* CdBeSSe (Pmm2, no. 25): r2SCAN orientationally averaged effective hole mass (harmonic average) 0.404 m_0
* tin monosulfide (Cmcm, no. 63), at the lattice parameters of SnSe: rev-vdW-DF2 orientationally averaged effective hole mass (harmonic average) 0.179 m_0 [observed: unstrained SnS (orthorhombic, Pnma): hole mass = 0.95 m_e (density-of-states)]
* ordered Sn0.75Ge0.25S (Cm, no. 8): r2SCAN orientationally averaged effective hole mass (harmonic average) 0.450 m_0
* PbGe4Se3Te2 (R3m, no. 160), -1.2% biaxial strain parallel to (0001): optB88-vdW orientationally averaged effective hole mass (harmonic average) 0.320 m_0, strain energy 1.913 meV per atom, average of the two in-plane principal stresses (tension taken as positive) -0.910 GPa
* Sn2BiTaO6 (Amm2): r2SCAN (remark: doubtful) orientationally averaged effective hole mass (harmonic average) 0.768 m_0
* ordered In0.8Al0.2P (Imm2, no. 44), under 6 GPa pressure: GLLB-SC orientationally averaged effective hole mass (harmonic average) 0.264 m_0
* zinc-blende aluminum phosphide, +0.8% biaxial strain parallel to (111): WC orientationally averaged effective hole mass (harmonic average) 0.336 m_0
* sodium hexafluoroantimonate (Fm-3m, no. 225): RPBE (remark: doubtful) orientationally averaged effective hole mass (harmonic average) 5.255 m_0
* KInTe2 (potassium indium telluride) (I4/mcm, no. 140), at the lattice parameters of TlInTe2: LDA orientationally averaged effective hole mass (harmonic average) 0.508 m_0
* β-NaFeO2-type zinc germanium nitride, uniaxial strain ε = +1.5% along [010]: PBE orientationally averaged effective hole mass (harmonic average) 0.439 m_0, strain energy 1.874 meV per atom, uniaxial stress (+ tensile, − compressive) 3.511 GPa
* SnSi3C4 (P-43m), -1.6% uniaxial strain along [111]: PBEsol orientationally averaged effective hole mass (harmonic average) 0.635 m_0, strain energy 4.096 meV per atom, uniaxial stress (+ tensile, − compressive) -6.995 GPa
* In3Al2P4Sb (Cm, no. 8): PBE orientationally averaged effective hole mass (harmonic average) 0.323 m_0
* Al2NP (P-6m2, no. 187): LDA (remark: doubtful) orientationally averaged effective hole mass (harmonic average) 1.160 m_0
* Sn2GeSiO8 (I-4, no. 82), +0.8% biaxial strain parallel to (110): PBEsol (remark: doubtful) orientationally averaged effective hole mass (harmonic average) 8.653 m_0
* Ag5PS4Cl2 (Amm2), +1.6% biaxial strain in the (010) plane: LDA orientationally averaged effective hole mass (harmonic average) 1.335 m_0
* Ge2SeTe, sheet, +1% uniaxial strain in its plane, at right angles to a shortest lattice vector: rev-vdW-DF2 orientationally averaged effective hole mass (harmonic average) 0.135 m_0, strain energy 0.304 meV per atom, uniaxial membrane stress (negative in compression) 0.425 N/m
* SrCaTiSnO6 (Pmmm, no. 47), under 2.5 GPa pressure: GLLB-SC (remark: doubtful) orientationally averaged effective hole mass (harmonic average) 1.273 m_0
* LiCaSb (P4/nmm): r2SCAN orientationally averaged effective hole mass (harmonic average) 0.302 m_0
* Ga2PAs (P-4m2), +1% biaxial strain in the (100) plane: PBEsol orientationally averaged effective hole mass (harmonic average) 0.132 m_0, strain energy 2.207 meV per atom, average of the two in-plane principal stresses (tension taken as positive) 1.639 GPa
* TiSi2O6 (C2): PBE (remark: doubtful) orientationally averaged effective hole mass (harmonic average) 2.646 m_0
* ordered Sn0.5Si0.5O2 (C2, no. 5), uniaxial strain ε = +0.5% along [010]: PBE orientationally averaged effective hole mass (harmonic average) 1.998 m_0, strain energy 0.015 meV per atom, uniaxial stress (+ tensile, − compressive) 0.239 GPa
* Pb2ZrSnO6 (lead zirconium tin oxide) (Pmm2, no. 25), +1% biaxial strain parallel to (001): PBE orientationally averaged effective hole mass (harmonic average) 0.705 m_0, strain energy 1.905 meV per atom, average of the two in-plane principal stresses (tension taken as positive) 2.211 GPa
* CsRbSc2Se4 (cesium rubidium scandium selenide) (C2/m, no. 12), uniaxial strain ε = -0.5% along [001]: PBE orientationally averaged effective hole mass (harmonic average) 0.398 m_0, strain energy 0.140 meV per atom, uniaxial stress (+ tensile, − compressive) -0.279 GPa
* Ti2Sn3O10 (titanium tin oxide) (Cmmm, no. 65), sheared by +1.5% between the [001] and [010] axes: PBE orientationally averaged effective hole mass (harmonic average) 1.764 m_0, strain energy 0.717 meV per atom, shearing stress (τ) 1.316 GPa